Simulation summary

DD-PBE0 on HSE06 geometries predicts that As_Hf in monoclinic hafnium dioxide (space group P2_1/c) (charge 0, spin 1/2, about C1 symmetry, nucleus: O with 3 Hf at 2.12 to 2.19 Å, 2.46 Å from the atom with the most spin) (remark: this charge is never the stable one) has a ¹⁷O hyperfine coupling (A_xx + A_yy + A_zz)/3 of -59.3 MHz, an anisotropic ¹⁷O hyperfine coupling constant b (A∥ = a + 2b) of -20.9 MHz, a ¹⁷O quadrupolar coupling constant C_Q of -1.83 MHz and a net spin within the atom's Voronoi cell of 0.132 electrons.
r²SCAN on HSE06 geometries gives the N_O-Sn_Si complex in alpha-quartz silicon dioxide (charge 0, spin 1/2, about C1 symmetry, nucleus: O with 2 Si at 1.62 Å, 2.79 Å from the atom with the most spin) (remark: in a test radical the isotropic part was over 25% off the all-electron value) a ¹⁷O hyperfine coupling (A_xx + A_yy + A_zz)/3 of 0.81 MHz and an anisotropic ¹⁷O hyperfine coupling constant b (A∥ = a + 2b) of -1.90 MHz.
r²SCAN on HSE06 geometries predicts that the Mg_Ga-H_i complex in beta-gallia (charge +1, spin 1/2, on the Ga site with 6 O at a mean 2.00 Å, about C1 symmetry, nucleus: O with 2 Ga at 1.92 to 2.11 Å and 1 Mg at 2.13 Å, with the most spin) (remark: in a test radical the isotropic part was over 25% off the all-electron value) has a ¹⁷O hyperfine coupling (A_xx + A_yy + A_zz)/3 of -91.7 MHz and an anisotropic ¹⁷O hyperfine coupling constant b (A∥ = a + 2b) of -111 MHz.
PBEsol on HSE06 geometries gives the In_Zn-V_Zn complex in B4 zinc(II) oxide (charge 0, spin 1/2, about C1 symmetry, nucleus: O with 3 Zn at 2.00 to 2.01 Å, with the most spin) a ¹⁷O hyperfine coupling (A_xx + A_yy + A_zz)/3 of -17.0 MHz, an anisotropic ¹⁷O hyperfine coupling constant b (A∥ = a + 2b) of -58.0 MHz, a ¹⁷O quadrupolar coupling constant C_Q of -2.99 MHz and a net spin within the atom's Voronoi cell of 0.406 electrons.
r²SCAN on HSE06 geometries gives the Ge_Al-V_Al complex in corundum (aluminium oxide) (charge -1, spin 1/2, about C1 symmetry, nucleus: O with 3 Al at 1.77 to 1.84 Å, 2.7 Å from the atom with the most spin) (remark: in a test radical the isotropic part was over 25% off the all-electron value) a ¹⁷O hyperfine coupling (A_xx + A_yy + A_zz)/3 of -6.17 MHz and an anisotropic ¹⁷O hyperfine coupling constant b (A∥ = a + 2b) of -6.51 MHz.
PBEsol on HSE06 geometries predicts that the F_i-F_i complex in indium gallium zinc oxide (space group P2/m) (Ga and Zn ordered in rows, charge -1, spin 1/2, about Cs symmetry, nucleus: O with 2 Zn at 1.91 to 2.04 Å and 2 Ga at 1.93 to 2.05 Å, 2.44 Å from the atom with the most spin, mean of 2 alike) (remark: this charge is never the stable one) has a ¹⁷O hyperfine coupling (A_xx + A_yy + A_zz)/3 of -8.39 MHz, an anisotropic ¹⁷O hyperfine coupling constant b (A∥ = a + 2b) of -14.0 MHz, a ¹⁷O quadrupolar coupling constant C_Q of -1.45 MHz and a net spin within the atom's Voronoi cell of 0.082 electrons.
PBEsol on HSE06 geometries predicts that Ti_Zr in monoclinic zirconium oxide (space group P2_1/c) (charge +1, spin 1/2, about C1 symmetry, nucleus: O with 1 Ti at 2.07 Å and 2 Zr at 2.26 to 2.30 Å, with the most spin) (remark: a lower, rearranged state exists) has a ¹⁷O hyperfine coupling (A_xx + A_yy + A_zz)/3 of -20.2 MHz, an anisotropic ¹⁷O hyperfine coupling constant b (A∥ = a + 2b) of -78.2 MHz, a ¹⁷O quadrupolar coupling constant C_Q of -7.83 MHz and a net spin within the atom's Voronoi cell of 0.541 electrons.
PBEsol on HSE06 geometries predicts that the N_O-V_O complex in hafnon (hafnium orthosilicate) (charge +2, spin 1/2, about Cs symmetry, nucleus: O with 1 Si at 1.63 Å and 2 Hf at 2.09 to 2.35 Å, 2.91 Å from the atom with the most spin, mean of 2 alike) has a ¹⁷O hyperfine coupling (A_xx + A_yy + A_zz)/3 of -4.41 MHz, an anisotropic ¹⁷O hyperfine coupling constant b (A∥ = a + 2b) of -3.38 MHz, a ¹⁷O quadrupolar coupling constant C_Q of -2.52 MHz and a net spin within the atom's Voronoi cell of 0.020 electrons.